DFT results

gaseous Ru(cod)(CO)2 (name: dicarbonyl(1,5-cyclooctadiene)ruthenium) was studied in ωB97X-D3(BJ), where its Ru Hirshfeld charge equals 0.24 e, its Hirshfeld charge on the 1,5-cyclooctadiene ligand equals -0.05 e, its least positive Hirshfeld partial charge among the CO ligands equals -0.13 e and its most positive Hirshfeld charge on a single CO ligand equals -0.06 e. Within ωB97X-D3(BJ), gaseous Ru(C2H4)⁺ (quartet, cation of: (ethylene)ruthenium) is found to have a Ru Hirshfeld charge of 0.80 e, a net Hirshfeld charge on the ethylene ligand of 0.20 e, a Hirshfeld ρs(Ru) of 2.91 and a Hirshfeld spin population on the ethylene ligand of 0.09. gaseous RuCp(SiH3)(CO) (name: carbonyl(cyclopentadienyl)(silyl)ruthenium) was studied in ωB97X-D3(BJ), where its Ru Hirshfeld charge equals 0.16 e, its Hirshfeld partial charge on the cyclopentadienyl (Cp) ligand equals -0.03 e, its Hirshfeld group charge q(silyl) equals -0.03 e and its CO ligand charge (Hirshfeld) equals -0.11 e. Within ωB97X-D3(BJ), gaseous RuI(CO)⁻ (triplet, anion of: carbonyliodoruthenium) is found to have a Ru Hirshfeld charge of -0.03 e, an I Hirshfeld charge of -0.55 e, a CO ligand charge (Hirshfeld) of -0.42 e, a Hirshfeld ρs(Ru) of 1.98, a Hirshfeld ρs(I) of 0.03 and an unpaired spin population on the carbon monoxide ligand from Hirshfeld analysis of 0.00. gaseous RuMeF3⁺ (doublet, rearranged, cation of: trifluoro(methyl)ruthenium) was studied in ωB97X-D3(BJ) (remark: a ground state's spin is unsure; lacks the spin-orbit correction), where its Ru Hirshfeld charge equals 1.00 e, its least positive Hirshfeld partial charge among the fluorine atoms equals -0.17 e, its most positive Hirshfeld charge on a single F atom equals -0.03 e, its Hirshfeld ρs(Ru) equals 0.76, its lowest Hirshfeld spin population among the fluorine atoms equals 0.02 and its maximum Hirshfeld spin population on a single F atom equals 0.13. gaseous RuOCl4⁻ (doublet, anion of: tetrachlorooxoruthenium) was studied in ωB97X-D3(BJ), where its Ru Hirshfeld charge equals 0.54 e, its O Hirshfeld charge equals -0.24 e, its least positive Hirshfeld partial charge among the chlorine atoms equals -0.39 e, its most positive Hirshfeld charge on a single Cl atom equals -0.26 e, its Hirshfeld ρs(Ru) equals 0.58 and its Hirshfeld ρs(O) equals 0.38. Within ωB97X-D3(BJ), gaseous RuMe⁺ (quintet, cation of: methylruthenium) (remark: a ground state's spin is unsure) is found to have a Ru Hirshfeld charge of 0.91 e, a Hirshfeld charge of the methyl ligand of 0.09 e, a Hirshfeld ρs(Ru) of 3.66 and a Hirshfeld spin population of the methyl group of 0.34. gaseous Ru(CO)(N2) (name: carbonyl(dinitrogen)ruthenium) was studied in ωB97X-D3(BJ), where its Ru Hirshfeld charge equals 0.14 e, its CO ligand charge (Hirshfeld) equals -0.15 e, its Hirshfeld charge on the dinitrogen ligand equals 0.01 e, its Hirshfeld ρs(Ru) equals 1.96, its unpaired spin population on the carbon monoxide ligand from Hirshfeld analysis equals 0.02 and its Hirshfeld spin population on the dinitrogen ligand equals 0.02. Within ωB97X-D3(BJ), gaseous Ru(acac)2(CO) (name: bis(acetylacetonato)(carbonyl)ruthenium) is found to have a Ru Hirshfeld charge of 0.49 e, a Hirshfeld charge on each acetylacetonato ligand of -0.21 e and a CO ligand charge (Hirshfeld) of -0.07 e. Within ωB97X-D3(BJ), gaseous RuF3Cl (name: chlorotrifluororuthenium) (remark: a ground state's spin is unsure) is found to have a Ru Hirshfeld charge of 0.89 e, a charge on each fluorine atom by Hirshfeld partitioning of -0.25 e, a Cl Hirshfeld charge of -0.14 e, a Hirshfeld ρs(Ru) of 3.01, an integrated spin density on each F atom (Hirshfeld partitioning) of 0.22 and a Hirshfeld ρs(Cl) of 0.30. Within ωB97X-D3(BJ), gaseous RuMeCl⁻ (quartet, anion of: chloro(methyl)ruthenium) is found to have a Ru Hirshfeld charge of -0.06 e, a Hirshfeld charge of the methyl ligand of -0.44 e, a Cl Hirshfeld charge of -0.51 e, a Hirshfeld ρs(Ru) of 2.81, a Hirshfeld spin population of the methyl group of 0.07 and a Hirshfeld ρs(Cl) of 0.11. gaseous RuBr2(CO) (name: dibromo(carbonyl)ruthenium) was studied in ωB97X-D3(BJ), where its Ru Hirshfeld charge equals 0.47 e, its charge on each bromine atom by Hirshfeld partitioning equals -0.23 e, its CO ligand charge (Hirshfeld) equals 0.00 e, its Hirshfeld ρs(Ru) equals 1.76, its integrated spin density on each Br atom (Hirshfeld partitioning) equals 0.13 and its unpaired spin population on the carbon monoxide ligand from Hirshfeld analysis equals -0.03.